Relaxed structures from a DFT study of interstitial H near the interface of amorphous Al2O3 on amorphous Si3N4

They can include metastable forms and reference structures, such as a clean host or a free molecule. Learned potentials proposed many of the starting structures, and made any amorphous part.

A periodic cell (Al52HN72O78Si54, charge -1), relaxed in r2SCAN:
257
Lattice="11 0 0 0 11 0 0 0 22.616" pbc="T T T"
Si 5.85 1.114 0.234
N 6.627 2.654 0.233
O 0.122 4.729 0.243
Si 0.871 6.191 0.17
N 4.54 4.823 0.298
N 10.734 1.926 0.406
N 0.123 10.234 0.433
O 0.03 7.535 0.518
Si 10.132 8.89 0.719
Al 1.991 9.882 0.749
N 2.297 3.21 0.787
Si 6.024 4.181 0.806
Al 8.763 2.382 0.975
O 8.606 0.566 1.091
Si 3.182 1.728 1.076
N 2.198 6.013 1.197
N 1.975 0.603 1.315
Si 3.159 4.599 1.304
Si 3.294 7.3 1.435
Si 0.307 0.66 1.513
N 8.521 6.275 1.468
N 6.959 9.064 1.468
N 6.083 0.518 1.801
N 2.46 8.668 2.025
Si 7.543 10.693 2.01
N 9.476 9.078 2.248
N 6.525 4.689 2.336
N 4.677 6.977 2.412
Si 8.481 7.623 2.533
N 4.054 1.854 2.553
Si 8.421 4.856 2.632
Si 5.812 8.324 2.589
N 8.803 3.121 2.689
H 9.936 5.188 2.799
Si 4.904 0.385 3.046
N 3.719 4.458 2.974
N 4.788 9.585 3.119
N 10.931 0.337 3.15
Si 5.163 5.42 3.161
N 7.027 7.516 3.454
Si 3.146 9.294 3.467
Si 9.709 10.157 3.596
Si 3.385 2.927 3.73
N 8.105 10.809 3.656
N 9.442 7.213 3.903
N 2.82 10.95 3.91
N 1.699 2.509 3.989
Si 1.323 0.854 4.08
N 0.609 5.021 4.27
Si 8.817 3.118 4.433
Si 10.187 5.787 4.445
N 8.42 4.951 4.512
N 5.612 0.699 4.555
Si 7.259 6.379 4.74
N 5.706 5.596 4.803
Si 7.22 0.438 4.99
Si 0.739 3.584 5.013
N 2.721 8.795 5.121
N 10.041 9.488 5.155
N 7.669 2.187 5.308
N 4.04 2.782 5.363
N 10.231 2.82 5.487
Si 9.37 7.912 5.459
Si 2.701 10.494 5.605
N 1.15 0.251 5.706
Si 4.899 1.377 5.907
N 7.689 7.44 6.019
N 10.309 6.671 6.078
N 7.205 10.304 6.35
Si 5.182 5.514 6.415
Si 10.859 10.413 6.363
Si 2.925 7.812 6.473
N 3.808 0.276 6.629
N 1.51 3.64 6.565
Si 3.18 3.419 6.715
N 4.612 7.23 6.696
Si 7.172 2.913 6.812
N 9.719 0.512 7.037
N 3.773 4.945 7.069
Si 7.225 8.65 7.078
N 6.048 1.639 7.201
Si 10.028 2.177 7.158
N 1.828 6.718 7.241
N 6.265 4.38 7.278
Si 0.125 6.478 7.49
N 0.436 9.441 7.64
Si 8.345 10.706 7.565
N 8.614 2.881 7.829
N 3.177 8.969 7.835
N 8.747 9.037 7.765
Si 3.53 0.825 8.23
N 3.518 2.517 8.156
Si 0.872 3.897 8.157
Si 4.553 7.987 8.216
Si 2.909 5.827 8.254
N 10.681 5.051 8.437
N 0.228 2.362 8.51
N 6.174 8.419 8.55
Si 10.152 8.859 8.627
Si 1.822 9.643 8.633
N 2.055 0.31 8.842
Si 6.263 1.129 8.844
N 10.637 7.341 8.907
Si 6.03 4.074 9.047
N 7.623 0.086 9.082
N 2.137 4.585 9.099
N 4.775 0.469 9.382
N 3.82 6.878 9.388
Si 8.287 3.249 9.483
N 6.693 2.565 9.598
Si 3.262 3.424 9.615
N 7.504 4.824 9.586
Si 1.181 1.523 9.692
Si 10.583 6.03 9.912
N 4.664 4.308 10.029
N 9.934 9.767 10.012
Si 6.192 8.446 10.282
N 1.609 9.133 10.271
Si 8.399 10.328 10.441
N 2.337 2.437 10.648
Al 3.075 8.114 10.69
N 9.344 3.07 10.83
Si 7.669 5.76 10.899
O 9.228 6.181 10.923
O 6.293 6.757 10.852
N 4.707 9.106 10.87
Si 4.593 10.85 10.949
N 0.284 0.826 11.001
Al 4.568 5.814 11.044
O 0.717 5.946 11.043
Si 0.317 10.034 10.977
N 7.476 9.051 11.196
Si 9.851 1.602 11.576
N 8.676 0.421 11.697
O 3.269 0.094 11.965
O 3.432 6.911 11.957
N 5.684 0.46 12.121
Al 2.648 1.756 12.324
Al 9.23 4.03 12.412
O 7.666 4.998 12.444
O 0.033 9.585 12.462
Al 0.942 5.824 12.745
O 4.967 5.177 12.805
Al 7.354 0.326 12.892
Al 7.295 8.48 12.973
O 3.984 2.782 13.081
O 9.834 2.349 13.197
O 1.982 4.46 13.342
O 10.562 4.741 13.253
Al 5.353 1.783 13.427
Al 4.711 10.268 13.383
Al 4.295 7.283 13.484
O 6.156 7.26 13.488
O 1.433 1.718 13.724
O 1.149 7.204 13.71
Al 9.932 9.748 13.715
Al 6.49 5.506 13.815
O 8.878 8.286 13.795
O 7.089 1.806 13.923
Al 0.616 3.381 13.908
Al 3.675 4.418 13.929
O 3.924 8.886 13.949
O 6.616 9.871 13.888
O 8.743 10.931 14.268
O 4.482 0.617 14.484
Al 8.806 1.733 14.85
O 3.81 6.181 14.777
O 0.262 9.879 14.914
Al 0.881 8.216 15.016
Al 0.994 0.549 15.061
O 7.869 5.982 15.079
O 5.957 4.295 15.152
Al 8.82 7.435 15.393
O 8.753 3.44 15.507
Al 7.468 10.284 15.553
O 10.503 1.283 15.72
O 0.547 3.592 15.684
O 3.388 3.691 15.651
O 10.53 7.402 15.952
O 2.339 0.139 16.11
Al 4.258 0.274 16.201
Al 7.466 4.584 16.184
Al 3.097 6.778 16.237
O 2.191 8.295 16.2
O 8.103 8.788 16.315
O 8.164 0.889 16.442
O 6.03 10.715 16.434
Al 4.947 3.477 16.506
O 1.752 5.695 16.593
Al 10.074 3.583 16.67
Al 1.975 3.941 16.684
O 4.867 1.777 16.903
Al 0.173 6.316 17.196
Al 6.611 1.324 17.302
Al 2.334 9.73 17.272
Al 9.916 0.821 17.365
O 6.803 3.209 17.354
O 9.791 5.202 17.356
O 6.801 5.689 17.55
O 4.152 6.838 17.638
O 3.987 10.121 17.594
O 9.595 2.499 17.991
O 9.589 10.192 18.032
O 4.532 4.18 18.092
Al 5.85 6.987 18.214
Al 8.223 8.966 18.197
O 1.505 3.417 18.301
O 6.364 8.62 18.283
O 0.494 0.811 18.352
O 1.358 9.274 18.616
Al 5.419 10.105 18.644
O 6.694 0.403 18.849
Al 6.299 4.354 18.755
O 0.833 6.448 18.812
O 9.001 7.451 18.755
Al 9.18 5.77 19.319
Al 3.667 6.208 19.276
Al 10.988 10.293 19.283
Al 1.475 1.917 19.419
Al 9.21 3.154 19.563
O 7.916 4.464 19.576
O 3.264 1.782 19.692
Al 4.009 3.364 19.651
O 10.345 4.483 19.772
O 5.384 6.146 19.805
Al 1.283 7.823 19.878
Al 1.095 4.823 19.95
O 2.943 4.792 19.987
O 3.1 7.706 19.995
O 8.024 9.452 20.022
O 5.692 3.406 20.176
O 4.522 10.153 20.17
Al 7.894 0.281 20.311
O 9.791 0.267 20.44
O 8.107 2.083 20.393
O 10.864 8.784 20.401
Al 9.207 8.197 20.576
O 1.397 0.522 20.696
O 1.043 3.143 20.916
Al 3.323 0.337 20.966
O 9.05 6.472 21.013
Al 7.196 3.414 21.237
O 1.133 6.32 21.172
Al 4.104 8.69 21.186
O 5.921 8.078 21.493
Al 10.927 0.519 21.704
O 6.755 0.015 21.805
Al 5.308 6.308 21.878
O 2.861 9.75 21.879
O 6.793 5.205 22.115
O 8.78 3.78 22.284
O 8.868 8.799 22.263
Al 7.058 9.203 22.251
N 4.202 1.188 22.403
Al 8.602 5.552 22.449
O 3.908 7.438 22.502
Si 0.795 3.248 22.584

A periodic cell (Al52HN72O78Si54, charge -1), relaxed in r2SCAN:
257
Lattice="11 0 0 0 11 0 0 0 22.616" pbc="T T T"
Si 0.821 6.214 0.134
Si 5.846 1.131 0.217
N 6.672 2.651 0.205
O 0.05 4.748 0.186
N 10.722 1.928 0.414
N 0.119 10.229 0.44
O 10.921 7.522 0.473
Si 5.946 4.157 0.67
Si 10.097 8.911 0.699
N 2.27 3.252 0.791
Al 2.009 9.864 0.787
Al 8.756 2.359 0.933
O 8.614 0.546 1.097
Si 3.152 1.77 1.064
N 2.121 6.053 1.141
Si 3.211 4.698 1.211
N 1.966 0.612 1.305
N 6.857 9.138 1.426
Si 0.302 0.657 1.508
H 4.234 5.836 1.467
Si 3.362 7.207 1.518
N 8.731 6.035 1.642
N 6.1 0.622 1.811
N 2.509 8.652 2.03
Si 7.501 10.708 1.991
N 9.459 9.011 2.248
N 6.319 4.731 2.255
N 4.021 1.887 2.547
Si 8.046 4.756 2.626
Si 8.658 7.48 2.613
N 8.745 3.174 2.657
Si 5.847 8.408 2.657
N 4.594 7.203 2.808
Si 4.913 0.46 3.039
N 3.607 4.471 2.997
N 10.904 0.32 3.141
Si 4.987 5.5 3.179
N 4.844 9.696 3.174
N 7.118 7.485 3.38
Si 3.216 9.264 3.462
Si 9.684 10.137 3.583
N 8.082 10.799 3.645
Si 3.332 2.94 3.718
N 2.8 10.936 3.896
N 1.656 2.486 3.984
N 9.582 7.22 3.986
Si 1.31 0.822 4.062
N 0.357 4.898 4.094
Si 8.826 3.133 4.418
N 8.392 4.996 4.413
N 5.615 0.787 4.552
Si 10.162 5.811 4.65
Si 7.186 6.407 4.726
N 5.683 5.578 4.805
Si 7.206 0.459 4.977
Si 0.689 3.554 4.971
N 2.745 8.801 5.131
N 10.024 9.505 5.162
N 7.669 2.219 5.301
N 3.987 2.792 5.359
N 10.203 2.806 5.488
Si 9.359 7.947 5.524
Si 2.702 10.501 5.582
N 1.145 0.255 5.706
Si 4.875 1.408 5.907
N 7.657 7.459 5.989
N 10.257 6.66 6.192
N 7.19 10.312 6.34
Si 5.176 5.512 6.425
Si 10.862 10.421 6.363
N 1.465 3.732 6.521
Si 2.942 7.832 6.484
N 3.807 0.277 6.62
Si 3.136 3.441 6.697
N 4.622 7.231 6.715
Si 7.167 2.92 6.814
N 9.716 0.508 7.05
N 3.762 4.951 7.069
Si 7.194 8.659 7.072
N 6.035 1.657 7.199
Si 10.016 2.172 7.163
N 6.268 4.39 7.285
N 1.829 6.737 7.253
Si 0.145 6.497 7.571
N 0.434 9.427 7.632
Si 8.338 10.699 7.551
N 8.757 9.015 7.713
N 8.611 2.891 7.832
N 3.186 8.972 7.854
N 3.466 2.523 8.132
Si 0.855 3.919 8.148
Si 3.514 0.829 8.216
Si 4.555 7.988 8.237
Si 2.913 5.834 8.259
N 0.237 2.371 8.481
N 10.673 5.067 8.486
N 6.18 8.417 8.556
Si 10.145 8.865 8.625
Si 1.819 9.643 8.634
N 2.04 0.312 8.83
Si 6.253 1.132 8.837
N 10.649 7.365 8.966
N 7.602 0.065 9.062
Si 6.032 4.074 9.054
N 2.128 4.594 9.088
N 4.758 0.49 9.379
N 3.818 6.875 9.399
Si 8.289 3.256 9.491
N 6.698 2.562 9.6
Si 3.249 3.425 9.601
N 7.503 4.827 9.596
Si 1.176 1.529 9.683
N 4.655 4.303 10.02
Si 10.576 6.041 9.96
N 9.918 9.795 9.987
Si 6.195 8.447 10.29
N 1.603 9.14 10.273
Si 8.385 10.341 10.435
N 2.327 2.445 10.641
Al 3.071 8.121 10.7
N 9.353 3.087 10.831
Si 7.663 5.756 10.915
O 9.215 6.199 10.948
O 6.29 6.757 10.858
N 4.705 9.111 10.855
Si 4.585 10.856 10.946
N 0.275 0.833 10.987
Al 4.561 5.809 11.049
Si 0.303 10.043 10.964
O 0.72 5.943 11.073
N 7.481 9.053 11.198
Si 9.847 1.609 11.57
N 8.653 0.449 11.671
O 3.257 0.102 11.941
O 3.433 6.913 11.959
N 5.68 0.453 12.121
Al 2.655 1.76 12.317
Al 9.23 4.019 12.435
O 10.997 9.582 12.438
O 7.663 4.985 12.452
O 4.966 5.178 12.806
Al 0.95 5.818 12.772
Al 7.356 0.321 12.887
Al 7.308 8.469 12.975
O 3.991 2.78 13.078
O 9.835 2.339 13.192
O 10.569 4.731 13.267
Al 5.354 1.775 13.435
O 1.994 4.456 13.353
Al 4.735 10.257 13.391
Al 4.301 7.274 13.487
O 6.164 7.254 13.487
O 1.443 1.709 13.716
O 1.158 7.208 13.718
Al 9.944 9.725 13.729
Al 6.49 5.499 13.824
O 8.885 8.268 13.802
O 7.092 1.792 13.925
Al 0.631 3.369 13.911
Al 3.688 4.411 13.945
O 3.929 8.879 13.936
O 6.624 9.861 13.88
O 8.752 10.916 14.25
O 4.473 0.608 14.478
O 3.825 6.177 14.786
Al 8.816 1.715 14.851
O 0.287 9.869 14.899
Al 0.899 8.21 15.034
Al 1.014 0.539 15.058
O 7.874 5.969 15.076
O 5.956 4.284 15.15
Al 8.83 7.417 15.401
O 8.762 3.426 15.49
Al 7.483 10.271 15.549
O 10.516 1.259 15.709
O 0.564 3.564 15.682
O 3.397 3.683 15.662
O 10.54 7.406 15.958
O 2.352 0.125 16.116
Al 4.272 0.261 16.202
Al 7.474 4.567 16.178
Al 3.104 6.767 16.248
O 2.208 8.29 16.214
O 8.114 8.776 16.316
O 8.181 0.87 16.439
O 6.04 10.713 16.396
Al 4.949 3.466 16.529
O 1.754 5.681 16.566
Al 10.085 3.581 16.653
Al 1.981 3.929 16.693
O 4.875 1.763 16.899
Al 0.181 6.302 17.19
Al 6.616 1.301 17.291
O 6.817 3.192 17.34
O 9.797 5.198 17.321
Al 2.355 9.725 17.291
Al 9.941 0.809 17.363
O 6.802 5.672 17.541
O 4.011 10.116 17.604
O 4.154 6.83 17.652
O 9.616 2.492 17.968
O 9.615 10.176 18.024
O 4.542 4.156 18.124
Al 5.859 6.972 18.213
Al 8.232 8.961 18.199
O 1.486 3.42 18.303
O 6.367 8.608 18.278
O 0.512 0.803 18.359
O 1.392 9.272 18.645
Al 6.312 4.327 18.741
Al 5.418 10.083 18.686
O 6.694 0.381 18.838
O 0.875 6.454 18.784
O 8.983 7.434 18.782
Al 3.668 6.197 19.283
Al 0.002 10.283 19.292
Al 1.491 1.919 19.43
Al 9.168 5.773 19.368
Al 9.243 3.151 19.538
O 7.929 4.457 19.573
O 3.274 1.797 19.724
O 10.351 4.501 19.746
Al 4.042 3.374 19.759
O 5.399 6.111 19.799
Al 1.101 4.816 19.923
Al 1.295 7.813 19.891
O 2.932 4.789 19.979
O 8.04 9.458 20
O 3.121 7.676 20.057
O 5.757 3.362 20.155
O 4.515 10.14 20.199
Al 7.91 0.272 20.295
O 8.14 2.064 20.342
O 9.81 0.251 20.447
O 10.859 8.77 20.395
Al 9.198 8.192 20.59
O 1.412 0.51 20.703
O 1.015 3.135 20.908
Al 3.319 0.322 20.987
O 1.099 6.328 21.139
O 9.065 6.462 21.067
Al 7.249 3.389 21.2
Al 4.126 8.666 21.242
O 5.956 8.079 21.393
Al 10.944 0.52 21.706
O 6.753 0.034 21.788
Al 5.359 6.276 21.781
O 2.864 9.72 21.907
O 8.811 3.72 22.218
O 6.863 5.242 22.174
Al 7.017 9.216 22.235
O 8.826 8.817 22.258
N 4.195 1.196 22.412
N 4.492 4.578 22.547
Al 8.747 5.469 22.506
Si 0.782 3.266 22.585
O 4.088 7.421 22.611

A periodic cell (Al52HN72O78Si54, charge -1), relaxed in r2SCAN:
257
Lattice="11 0 0 0 11 0 0 0 22.616" pbc="T T T"
Si 0.86 6.177 0.145
Si 5.787 1.089 0.242
N 6.601 2.62 0.208
O 0.081 4.725 0.198
N 10.699 1.915 0.375
N 4.476 4.745 0.357
N 0.116 10.233 0.419
O 10.998 7.51 0.479
Si 10.14 8.883 0.705
Al 2.015 9.912 0.748
N 2.229 3.215 0.805
Si 5.967 4.105 0.786
Al 8.769 2.361 0.934
O 8.539 0.573 1.102
Si 3.155 1.757 1.075
N 1.954 0.626 1.33
Si 3.087 4.588 1.339
N 2.135 6.001 1.25
Si 3.204 7.327 1.437
N 6.932 9.139 1.393
Si 0.288 0.654 1.488
N 8.781 6.019 1.667
N 5.951 0.497 1.822
N 4.898 6.909 1.974
N 2.45 8.714 2.014
Si 7.439 10.719 1.996
N 9.531 8.971 2.262
N 6.439 4.566 2.368
N 4.03 1.9 2.54
Si 5.896 8.333 2.499
Si 8.682 7.474 2.618
N 8.853 3.147 2.666
Si 8.153 4.721 2.662
N 3.659 4.521 3.016
Si 4.721 0.29 3.106
N 10.926 0.323 3.122
Si 5.124 5.431 3.119
N 4.826 9.445 3.217
N 7.112 7.448 3.33
Si 3.215 8.887 3.589
Si 9.704 10.135 3.569
N 8.087 10.781 3.622
Si 3.38 2.95 3.721
H 3.407 7.369 3.723
N 2.938 10.932 3.874
Si 1.39 0.83 3.983
N 1.696 2.516 3.956
N 9.514 7.204 4.043
N 0.378 4.928 4.13
Si 8.866 3.089 4.422
N 8.426 4.963 4.445
N 5.587 0.697 4.538
Si 10.164 5.814 4.697
Si 7.236 6.431 4.704
N 5.67 5.687 4.753
Si 7.194 0.43 4.946
Si 0.718 3.559 4.969
N 10.051 9.513 5.148
N 7.673 2.188 5.268
N 2.604 8.877 5.263
N 4.033 2.799 5.353
N 10.236 2.796 5.484
N 1.171 0.3 5.633
Si 9.355 7.977 5.574
Si 2.727 10.557 5.563
Si 4.899 1.391 5.894
N 7.647 7.475 5.985
N 10.264 6.683 6.22
N 7.21 10.313 6.329
Si 10.913 10.44 6.324
Si 5.173 5.555 6.388
N 1.495 3.725 6.518
N 3.819 0.292 6.631
Si 2.914 7.874 6.553
Si 3.17 3.446 6.693
N 4.61 7.264 6.71
Si 7.183 2.92 6.779
N 9.756 0.51 7.033
N 3.777 4.967 7.052
Si 7.198 8.673 7.072
N 6.057 1.659 7.178
Si 10.045 2.172 7.155
N 6.278 4.402 7.225
N 1.838 6.744 7.294
Si 8.374 10.704 7.523
Si 0.157 6.506 7.592
N 0.471 9.45 7.617
N 8.795 9.011 7.666
N 8.631 2.898 7.797
N 3.219 8.986 7.923
N 3.5 2.534 8.129
Si 0.878 3.926 8.144
Si 3.535 0.842 8.221
Si 4.579 7.99 8.249
Si 2.937 5.832 8.264
N 0.253 2.381 8.477
N 10.695 5.074 8.492
N 6.206 8.42 8.557
Si 10.174 8.884 8.606
Si 1.839 9.667 8.649
N 2.058 0.333 8.836
Si 6.277 1.135 8.816
N 7.626 0.064 9.034
Si 6.047 4.085 9.01
N 10.651 7.38 8.975
N 2.152 4.592 9.087
N 4.785 0.497 9.373
N 3.849 6.865 9.401
Si 8.307 3.269 9.457
N 7.52 4.844 9.547
N 6.719 2.575 9.562
Si 3.275 3.426 9.601
Si 1.188 1.544 9.685
N 4.683 4.306 9.999
Si 10.589 6.05 9.963
N 9.929 9.814 9.965
Si 6.212 8.45 10.29
N 1.607 9.153 10.279
Si 8.396 10.35 10.422
N 2.344 2.452 10.639
Al 3.081 8.128 10.684
N 9.363 3.094 10.806
O 6.309 6.761 10.845
N 4.72 9.113 10.848
Si 7.671 5.75 10.885
O 9.227 6.182 10.947
Si 4.601 10.86 10.938
N 0.283 0.844 10.984
Al 4.57 5.812 11.032
Si 0.305 10.054 10.96
O 0.737 5.951 11.067
N 7.495 9.064 11.193
Si 9.849 1.619 11.555
N 8.655 0.46 11.656
O 3.27 0.101 11.934
O 3.437 6.919 11.943
N 5.689 0.456 12.116
Al 2.66 1.758 12.313
Al 9.237 4.028 12.409
O 7.654 4.962 12.408
O 10.986 9.59 12.429
O 4.968 5.173 12.773
Al 0.956 5.815 12.766
Al 7.361 0.317 12.879
Al 7.304 8.47 12.968
O 3.997 2.777 13.06
O 9.837 2.343 13.173
O 1.994 4.447 13.336
O 10.571 4.731 13.256
Al 5.362 1.781 13.429
Al 4.731 10.262 13.382
O 6.161 7.249 13.47
Al 4.3 7.278 13.468
O 1.44 1.703 13.707
O 1.148 7.207 13.709
Al 9.933 9.724 13.719
Al 6.495 5.487 13.781
O 8.882 8.266 13.785
O 7.098 1.788 13.917
Al 0.63 3.367 13.902
Al 3.692 4.408 13.921
O 3.932 8.881 13.93
O 6.618 9.858 13.877
O 8.744 10.913 14.241
O 4.476 0.613 14.471
O 3.803 6.168 14.744
Al 8.811 1.707 14.837
O 0.267 9.868 14.895
Al 1 0.538 15.05
O 7.9 5.937 14.993
Al 0.87 8.205 15.022
O 5.961 4.259 15.091
Al 8.818 7.396 15.374
O 8.772 3.408 15.475
Al 7.468 10.261 15.549
O 3.403 3.678 15.632
O 10.501 1.254 15.706
O 0.572 3.553 15.676
O 10.523 7.39 15.948
O 2.34 0.127 16.102
Al 7.482 4.547 16.128
Al 4.259 0.268 16.192
Al 3.079 6.767 16.201
O 2.184 8.29 16.185
O 8.107 8.754 16.301
O 8.168 0.864 16.431
O 6.029 10.713 16.407
Al 4.971 3.465 16.493
Al 10.088 3.561 16.645
O 1.744 5.68 16.572
Al 1.998 3.93 16.677
O 4.865 1.765 16.895
Al 0.163 6.284 17.18
Al 6.611 1.327 17.292
O 6.795 3.216 17.331
O 9.796 5.172 17.317
Al 2.34 9.714 17.264
Al 9.905 0.796 17.355
O 6.854 5.693 17.395
O 4.16 6.859 17.554
O 3.989 10.118 17.587
O 9.592 2.481 17.963
Al 5.883 6.995 18.017
O 9.56 10.169 18.049
O 4.51 4.17 18.052
O 6.374 8.63 18.233
Al 8.208 8.94 18.207
O 0.477 0.788 18.341
O 1.5 3.411 18.293
O 1.359 9.261 18.607
Al 5.415 10.09 18.637
O 6.694 0.385 18.833
Al 6.269 4.487 18.754
O 0.789 6.433 18.801
O 8.974 7.434 18.806
Al 3.801 6.193 19.254
Al 10.985 10.266 19.279
Al 1.469 1.905 19.4
Al 9.18 5.765 19.387
Al 9.189 3.16 19.513
O 5.547 6.099 19.524
Al 4.013 3.358 19.619
O 7.908 4.474 19.571
O 3.261 1.769 19.666
O 10.347 4.465 19.766
Al 1.121 4.816 19.909
O 2.973 4.806 19.946
O 3.133 7.678 19.93
Al 1.304 7.793 19.853
O 7.957 9.414 20.086
O 5.69 3.432 20.156
O 4.534 10.121 20.169
Al 7.873 0.271 20.298
O 9.764 0.222 20.437
O 8.108 2.069 20.352
O 10.866 8.754 20.389
Al 9.205 8.172 20.6
O 1.377 0.515 20.675
Al 3.321 0.326 20.942
O 1.058 3.136 20.9
O 9.053 6.446 21.089
Al 7.174 3.367 21.194
O 1.158 6.302 21.157
Al 4.072 8.643 21.172
Al 10.912 0.501 21.678
O 5.831 8.039 21.651
O 6.717 0.034 21.789
O 2.848 9.762 21.851
O 8.732 3.745 22.25
Al 7.048 9.226 22.185
O 8.866 8.78 22.275
N 4.152 1.21 22.385
O 6.77 5.303 22.353
Al 8.636 5.495 22.525
O 3.688 7.428 22.465
Si 0.765 3.245 22.553
Al 5.273 6.478 22.584
